First-principles data

We ran hybrid DFT (HSE06) on RaAgPoF (space group P4/nmm, #129) and found that its theoretical band gap is 1.30 eV. When the (100) face of K2MgSnTe4 (space group I-42m, #121) (film 12.8 angstroms in thickness) is calculated with DFT-PBEsol, the theoretical band gap is 1.21 eV. We ran hybrid DFT (HSE06) on MoIr4Rh2Ga (space group P4/mmm, #123) and found that its theoretical band gap is 0.00 eV. When the (110) face of Nb5Cr4Fe (space group P4/mmm, #123) (film 4.3 angstroms in thickness) is calculated with HSE03, the theoretical band gap is 0.00 eV. When cesium dibromoiodide (space group R-3m, #166) is calculated with hybrid DFT (HSE06), the theoretical band gap is 3.02 eV. When RbCo2Se2 (space group I4/mmm, #139) is calculated with HSE12s, the theoretical band gap is 0.00 eV. When the (11-20) face of NaRhS2 (space group P-3m1, #164) (film 10.8 angstroms in thickness) is calculated with hybrid DFT (HSE06), the theoretical band gap is 1.31 eV. When BaCa2Mg2Sn2 (space group R-3m, #166) is calculated with hybrid DFT (HSE06), the theoretical band gap is 0.00 eV. We ran hybrid DFT (HSE06) on H3GaNF3 (space group Aem2, #39) and found that its theoretical band gap is 7.59 eV. When Co6HfGe4 (space group P-6m2, #187) is calculated with WC, the theoretical band gap is 0.00 eV. When a (101) film of Sc5Cu4Al (film thickness ~13 Å, {510}-oriented with respect to the parent cubic axes, Ag in place of the outermost Cu) is calculated with DFT-PBEsol, the theoretical band gap is 0.00 eV. We ran hybrid DFT (HSE06) on the (010) surface of InAlTe3 (space group Cc) (6.4 Å film) and found that its theoretical band gap is 1.75 eV. We ran HISS on Al2S2Se (space group C2/m) and found that its theoretical band gap is 3.32 eV. When Ba3SrSnS5 (space group Cm, #8) is calculated with DFT (r2SCAN), the theoretical band gap is 1.99 eV. When V5InB2 (space group Immm, #71) is calculated with hybrid DFT (HSE06), the theoretical band gap is 0.00 eV. We ran hybrid DFT (HSE06) on the (110) face of Sr5AgZn4 (space group P4/mmm, #123) (film 5.4 angstroms in thickness) and found that its theoretical band gap is 0.00 eV.